DFT results

According to r2SCAN with HSE06 band edges, As on Al's site in Ga3AlP4 [P-43m] (an ordered alloy) has a zero phonon line (hole capture at charge 0) of 1.31 eV, a relaxation energy (hole capture at charge 0) of 0.14 eV, a mean phonon energy (hole capture at charge 0) of 35 meV, a lower bound on the Huang Rhys factor (hole capture at charge 0) of 3.9, a classical barrier to nonradiative capture (hole capture at charge 0) of 2.51 eV and an emission width at 300 K (hole capture at charge 0) of 0.21 eV.